Calculated properties

amorphous Al2O3 surface at a coverage of 7.2 OH per nm², C atom (in a molecule with no bond to the surface; bonded to 2 C and F; one of 2 alike) of intact adsorbed hexafluorobutadiene, θ = 0.90 nm⁻² / HSE06 ΔSCF on r2SCAN+rVV10 geometries (remark: its lab check passed, but had no case like this; one small patch, and a learned potential made the glass; the surface is metastable, as it has a lower form) / C 1s core ionization energy (relative to the vacuum level of the surface with no adsorbate, calibrated using one experimental peak): 292.91 eV
trimethylsilylated α-cristobalite SiO2(101) (2.4 OSiMe3/nm², 2.4 OH/nm²), C atom (in a molecule with no bond to the surface; bonded to H and 2 C) of intact adsorbed 2,2,6,6-tetramethyl-3,5-heptanedione (enol), θ = 0.61 nm⁻² / HSE06 ΔSCF on r2SCAN+rVV10 geometries (remark: its lab check passed, but had no case like this; one of several forms of this termination) / C 1s core ionization energy (relative to the vacuum level of the surface with no adsorbate, calibrated using one experimental peak): 289.69 eV
clean m-HfO2(-111), C atom (in C2H6N; bonded to 3 H and N; one of 2 alike) of the adsorbed product of the step Sn(NMe2)4 → Sn(NMe2)3* + NMe2*, θ = 0.76 nm⁻² / PBEsol ΔSCF on r2SCAN+rVV10 geometries (remark: its lab check passed, but had no case like this; the product may have lower forms) / C 1s core ionization energy (relative to the vacuum level of the surface with no adsorbate, calibrated using one experimental peak): 289.99 eV
(0001) surface of β-Si3N4 with NH2 and NH coverages of 6.0 and 6.0 nm⁻², C atom (in a molecule with no bond to the surface; bonded to 3 H and O; one of 3 alike) of intact adsorbed Si(nPr)(OMe)3, θ = 0.67 nm⁻² / HSE06 ΔSCF on r2SCAN+rVV10 geometries (remark: its lab check passed, but had no case like this) / C 1s core ionization energy (relative to the vacuum level of the surface with no adsorbate, calibrated using one experimental peak): 291.43 eV
bare, unpassivated (101) surface of the anatase polymorph of TiO2, C atom (bonded to O and 2 C, and to O of the surface) of intact adsorbed hexafluoroacetylacetone (enol), θ = 0.86 nm⁻² / HSE06 ΔSCF on r2SCAN+rVV10 geometries (remark: its lab check passed, but had no case like this; at best metastable, as a reacted form is lower) / C 1s core ionization energy (relative to the vacuum level of the surface with no adsorbate, calibrated using one experimental peak): 294.19 eV
hydroxylated monoclinic ZrO2(-111) surface (4.5 bridging OH/nm²), C atom (bonded to 3 H and In; 3.5 Å above the adsorbate-free surface's top heavy atom) of intact adsorbed InMe3, θ = 0.75 nm⁻² / r2SCAN ΔSCF on r2SCAN+rVV10 geometries (remark: its lab check passed, but had no case like this; a bond of the surface opens) / C 1s core ionization energy (relative to the vacuum level of the surface with no adsorbate, calibrated using one experimental peak): 287.88 eV
adsorbate-free Cu (111) facet, C atom (in C8H13Pt; bonded to 3 H and C) of the adsorbed product of the step Pt(MeCp)Me3 → Pt(MeCp)Me2* + Me*, θ = 1.14 nm⁻² / PBEsol ΔSCF on r2SCAN+rVV10 geometries (remark: its lab check passed, but had no case like this; the product may have lower forms; the hole is probably overscreened in this small cell; a charge-transfer final state, so the main line may lie higher) / C 1s core-level binding energy (CLBE, Fermi-level reference, aligned to one measured peak): 285.50 eV
clean Si(111)(2×2), adatom–rest-atom model, C atom (bonded to 2 C and O) of intact adsorbed acetylacetone (enol), θ = 0.65 nm⁻² / r2SCAN ΔSCF on r2SCAN+rVV10 geometries (remark: the real surface's full reconstruction is left out; at best metastable, as a reacted form is lower; less sure, as electrons probably drifted into a level that the hole pulls down) / C 1s core ionization energy (relative to the vacuum level of the surface with no adsorbate, calibrated using one experimental peak): 290.71 eV